Task: estimate the r²SCAN+SOC result for IrLaGeN (space group P4/nmm, no. 129).
Answer: electronic DOS in a window of about ±0.2 eV centered on the Fermi energy 0.302 states/eV per atom

Q: What does r2SCAN meta-GGA give for Bi₄Sc₅Te (space group I4/m, no. 87)?
A: The electronic DOS in a window of about ±0.2 eV centered on the Fermi energy is 0.307 states/eV per atom.

Q: What does DFT-LDA give for InBaGe (space group P3m1, no. 156)?
A: The electronic DOS in a window of about ±0.2 eV centered on the Fermi energy is 0.473 states/eV per atom and the mean Fermi speed is 5.502 10⁵ m/s.

Task: estimate the MS1 result for the (110) surface of Hf2TaRu (space group P4/mmm) (9.1 Å film).
Answer: electronic DOS in a window of about ±0.2 eV centered on the Fermi energy 0.856 states/eV per atom

Q: What does DFT (PBEsol) give for Ga₂CuPd₃ (010) (space group Ibam, no. 72) (19.7 Å slab) (remark: doubtful)?
A: The electronic DOS in a window of about ±0.2 eV centered on the Fermi energy is 0.316 states/eV per atom.

Task: estimate the DFT-LDA result for BiIn₂Te (space group Cmcm, no. 63).
Answer: electronic DOS in a window of about ±0.2 eV centered on the Fermi energy 0.327 states/eV per atom

Task: estimate the DFT (PBEsol) result for PtIr₂Ge₄ (001) (space group C2/m, no. 12) (11.3 Å slab).
Answer: electronic DOS in a window of about ±0.2 eV centered on the Fermi energy 0.480 states/eV per atom

Task: estimate the WC result for TiSc₄N₄ (space group I4/m, no. 87).
Answer: electronic DOS in a window of about ±0.2 eV centered on the Fermi energy 0.383 states/eV per atom

Task: estimate the r2SCAN meta-GGA result for the (11-20) surface of ScHf3C2S2 (space group P3m1) (8.4 Å film).
Answer: electronic DOS in a window of about ±0.2 eV centered on the Fermi energy 0.415 states/eV per atom

Task: estimate the HSE06 hybrid DFT result for the (101) surface of Ba4AsP (space group P4/mmm) (13.2 Å film).
Answer: electronic DOS in a window of about ±0.2 eV centered on the Fermi energy 0.595 states/eV per atom

Q: What does BEEF-vdW give for Ga₄PdSc₅ (110) (space group P4/mmm, no. 123) (7.0 Å slab)?
A: The electronic DOS in a window of about ±0.2 eV centered on the Fermi energy is 1.212 states/eV per atom.

Q: What does DFT (PBEsol) give for TiHf₄N₅ (110) (space group I4/m, no. 87) (19.9 Å slab)?
A: The electronic DOS in a window of about ±0.2 eV centered on the Fermi energy is 0.413 states/eV per atom.

Task: estimate the r²SCAN+SOC result for a freestanding sheet of Zr₄Se₃Te₅ (space group Pm, no. 6) (layer count 2).
Answer: electronic DOS in a window of about ±0.2 eV centered on the Fermi energy 0.128 states/eV per atom

Task: estimate the r2SCAN meta-GGA result for ZnRh₃Hf₄ (100) (space group I4/mmm, no. 139) (9.2 Å slab).
Answer: electronic DOS in a window of about ±0.2 eV centered on the Fermi energy 0.581 states/eV per atom

Q: What does DFT (PBEsol) give for a thin film exposing the (101̄0) face of In₂PdLa₃Mg₃ (~13 Å thick, indexed on the ordered crystal's axes, outermost In replaced by Sn)?
A: The electronic DOS in a window of about ±0.2 eV centered on the Fermi energy is 0.943 states/eV per atom.

Q: What does r2SCAN meta-GGA give for Cr₄Mo₃ (110) (space group I4/mmm, no. 139) (4.2 Å slab)?
A: The electronic DOS in a window of about ±0.2 eV centered on the Fermi energy is 1.179 states/eV per atom.